1. amorphous InGaZnO4 of low density (5.24 g/cm³), In atom (with a share of the trapped electrons; neighbours O at 2.16, 2.25, 2.30 and 2.39 Å; nearest metal In at 3.04 Å; 5.12 Å from the defect) at an O vacancy holding one H (charge -1; as H on metal; the missing O was bonded to 1 In, 1 Ga and 1 Zn; nearest metals Ga at 1.8 Å, Zn at 2.1 Å, In at 2.3 Å, Zn at 2.9 Å and Zn at 3.2 Å): HSE06 ΔSCF on r²SCAN geometries (remark: not checked against measurements; a learned potential made the glass; it may ionize in a larger cell; metals trap two of the electrons, and in HSE06 such forms are almost never as stable as charge +1; without the cell's charged background, about 0.2 eV higher per unit of positive charge) core-level In 3d binding-energy shift (relative to its element's mean in the defect-free film) -0.92 eV